When CsRb2LaBr6 [P2_1/c, no. 14] is calculated with r²SCAN+rVV10, the VB1–VB2 splitting is 0.00 eV.